First-principles data

Compound	Space group	Theory	Result
CaLa2Y4	R-3m, #166	DFT (r2SCAN)	nearest neighbours (Y–Y) 3.59 Å; nearest neighbours (La–Y) 3.62 Å; nearest neighbours (Ca–Ca) 3.70 Å
Rb2FeF5	Pnma, #62	r2SCAN+U	nearest neighbours (Fe–F) 1.90 Å; nearest neighbours (Rb–F) 2.82 Å
C9H10NO9Sm	P-1, #2	r2SCAN+rVV10	nearest neighbours (H–O) 0.97 Å; nearest neighbours (N–H) 1.03 Å; nearest neighbours (H–C) 1.08 Å; nearest neighbours (C–O) 1.24 Å; nearest neighbours (N–C) 1.36 Å; nearest neighbours (C–C) 1.37 Å
NaBaAsS3	P21/c, #14	r2SCAN+rVV10	nearest neighbours (As–S) 2.25 Å; nearest neighbours (Na–S) 2.75 Å; nearest neighbours (Ba–S) 3.11 Å
TlThBr5	Immm, #71	r2SCAN+rVV10	nearest neighbours (Th–Br) 2.78 Å; nearest neighbours (Tl–Br) 3.21 Å
Fr2LiMoF6	Fm-3m, #225	r2SCAN+U	nearest neighbours (Mo–F) 2.09 Å; nearest neighbours (Li–F) 2.32 Å; nearest neighbours (Fr–F) 3.12 Å
NaLaScSbO6	Pc, #7	DFT (r2SCAN)	nearest neighbours (Sb–O) 1.97 Å; nearest neighbours (Sc–O) 2.07 Å; nearest neighbours (La–O) 2.41 Å; nearest neighbours (Na–O) 2.42 Å
Sc6PtCu5	Cmmm	DFT (r2SCAN)	nearest neighbours (Sc–Cu) 2.77 Å; nearest neighbours (Sc–Pt) 2.81 Å
Ca2ZnAl7	P-4m2, #115	DFT (r2SCAN)	nearest neighbours (Al–Al) 2.55 Å; nearest neighbours (Zn–Al) 2.61 Å; nearest neighbours (Ca–Al) 3.27 Å
C9H14O3	P-1, #2	r2SCAN+rVV10	nearest neighbours (H–O) 0.98 Å; nearest neighbours (C–H) 1.09 Å; nearest neighbours (C–O) 1.23 Å; nearest neighbours (C–C) 1.35 Å
Ca4Sb2Te	I-42d, #122	r2SCAN+rVV10	nearest neighbours (Ca–Sb) 3.12 Å; nearest neighbours (Ca–Te) 3.20 Å
BaPuTi2O6	P4/mmm, #123	r2SCAN+U	nearest neighbours (Ti–O) 1.93 Å; nearest neighbours (Pu–O) 2.69 Å; nearest neighbours (Ba–O) 2.81 Å
Cs2PtCl3F	Amm2, #38	r2SCAN+rVV10	nearest neighbours (Pt–F) 2.03 Å; nearest neighbours (Pt–Cl) 2.28 Å; nearest neighbours (Cs–F) 3.06 Å
LaAlTe3	Pnma, #62	r2SCAN+rVV10	nearest neighbours (Al–Te) 2.75 Å; nearest neighbours (La–Te) 3.21 Å
Ba3CaP2Cl2	Cm, #8	r2SCAN+rVV10	nearest neighbours (Ca–P) 2.89 Å; nearest neighbours (Ba–P) 3.10 Å; nearest neighbours (Ba–Cl) 3.26 Å; nearest neighbours (Ca–Cl) 3.26 Å
Ca2CrVO7	Cm	r2SCAN+U	nearest neighbours (Cr–O) 1.66 Å; nearest neighbours (V–O) 1.69 Å; nearest neighbours (Ca–O) 2.32 Å